DFT results

Q: What does r2SCAN give for a fluorine–germanium defect pair (Fᵢ–Ge_{Ga}) in wurtzite GaN in P6₃mc (charge 0)?
A: The net atomic charge from Bader analysis for one Ga atom 3.5 Å from the center of the defect is 1.62 e, the net atomic charge from Bader analysis for one Ga atom 4.0 Å from the center of the defect is 1.61 e and the avg. Bader charge (2 Ga sites, 4.8 Å from defect center) is 1.61 e.

Q: What does r2SCAN give for the gallium vacancy (V_{Ga}) in beta-Ga₂O₃ in C2/m (charge -3, on the Ga site with 4 O at 1.84 to 1.87 Å)?
A: The net atomic charge from Bader analysis for one Ga atom 0.0 Å from the center of the defect is 1.97 e, the avg. Bader charge (2 O sites, 1.9 Å from defect center) is -1.29 e, the avg. Bader charge (4 O sites, 2.0 Å from defect center) is -1.29 e, the avg. Bader charge (4 Ga sites, 2.8 Å from defect center) is 1.96 e, the avg. Bader charge (3 Ga sites, 3.4 Å from defect center) is 1.90 e and the avg. Bader charge (2 O sites, 3.8 Å from defect center) is -1.27 e.

Task: estimate the r2SCAN on r2SCAN+rVV10 geometries result for a surface Ga atom (bonded to 5 O; 4.4 Å below the adsorbate-free surface's top heavy atom) beside intact adsorbed SiHCl3 on a-InGaZnO₄ functionalized with OH at 6.9 groups/nm² (coverage 0.86 per nm²) (remark: one small patch, and a learned potential made the glass; the surface is metastable, as it has a lower form; at best metastable, as a reacted form is lower; a bond of the surface opens).
Answer: net Bader charge of the gallium atom in the ground state 1.92 e and final-state Bader charge of Ga, including the core-hole charge 2.31 e

Task: estimate the r2SCAN result for a vacancy–nitrogen defect pair (V_{Ga}–N_{As}) in zinc-blende AsGa (charge -3).
Answer: avg. Bader charge (3 Ga sites, 2.6 Å from defect center) 0.94 e, avg. Bader charge (3 As sites, 3.0 Å from defect center) -0.52 e, net atomic charge from Bader analysis for one As atom 4.0 Å from the center of the defect -0.69 e, avg. Bader charge (6 Ga sites, 4.2 Å from defect center) 0.62 e and avg. Bader charge (3 As sites, 4.8 Å from defect center) -0.69 e